DFT results

compound & space group & theory & result \\
\hline
Pd$_3$InAl$_2$ & P4/mmm, No. 123 & DFT-r2SCAN & In-site V$_{zz}$ -4.54 ×10²¹ V/m²; η$_Q$(In) 0.00; magnitude of e²qQ/h at the In site 84.7 MHz; highest In NQR frequency 14.1 MHz; Al-site V$_{zz}$ 0.60 ×10²¹ V/m²; η$_Q$(Al) 0.00 \\
Mg$_2$BiN & R$\bar{3}$m, No. 166 & DFT-r2SCAN & Mg-site V$_{zz}$ 1.78 ×10²¹ V/m²; η$_Q$(Mg) 0.00; magnitude of e²qQ/h at the Mg site 8.55 MHz; highest Mg NQR frequency 2.56 MHz; Bi-site V$_{zz}$ -113 ×10²¹ V/m²; η$_Q$(Bi) 0.00 \\
TlFe$_2$Se$_2$ & Cmcm, No. 63 & DFT-r2SCAN & Tl-site V$_{zz}$ -0.52 ×10²¹ V/m²; η$_Q$(Tl) 0.64; Fe-site V$_{zz}$ -2.52 ×10²¹ V/m²; η$_Q$(Fe) 0.44 \\
Ca$_2$AlVO$_6$ & C2/m, No. 12 & DFT-r2SCAN & Ca-site V$_{zz}$ -1.67 ×10²¹ V/m²; η$_Q$(Ca) 0.43; magnitude of e²qQ/h at the Ca site 1.65 MHz; highest Ca NQR frequency 0.347 MHz; Al-site V$_{zz}$ 0.131 ×10²¹ V/m²; η$_Q$(Al) 0.27 \\
AgBi$_2$InSe$_5$ & Cmc2$_1$, No. 36 & r2SCAN+rVV10 & Ag-site V$_{zz}$ 2.42 ×10²¹ V/m²; η$_Q$(Ag) 0.48; In-site V$_{zz}$ 4.64 ×10²¹ V/m²; η$_Q$(In) 0.56; magnitude of e²qQ/h at the In site 86.6 MHz; highest In NQR frequency 14.1 MHz \\
Y2HgI6 & P-31m & r2SCAN+rVV10 & Y-site V$_{zz}$ -0.54 ×10²¹ V/m²; η$_Q$(Y) 0.00; I-site V$_{zz}$ -16.2 ×10²¹ V/m²; η$_Q$(I) 0.03; magnitude of e²qQ/h at the I site 270 MHz; highest I NQR frequency 81.0 MHz \\
Ba$_2$PuO$_2$(AsO$_4$)$_2$ & C2/m, No. 12 & r2SCAN+U & Ba-site V$_{zz}$ 9.16 ×10²¹ V/m²; η$_Q$(Ba) 0.44; magnitude of e²qQ/h at the Ba site 52.3 MHz; highest Ba NQR frequency 27.0 MHz; As-site V$_{zz}$ -6.48 ×10²¹ V/m²; η$_Q$(As) 0.95 \\
In$_3$GaP$_4$ & P$\bar{4}$3m, No. 215 & DFT-r2SCAN & In-site V$_{zz}$ 3.38 ×10²¹ V/m²; η$_Q$(In) 0.00; magnitude of e²qQ/h at the In site 63.1 MHz; highest In NQR frequency 10.5 MHz; Ga-site V$_{zz}$ 0.00 ×10²¹ V/m²; P-site V$_{zz}$ 1.19 ×10²¹ V/m² \\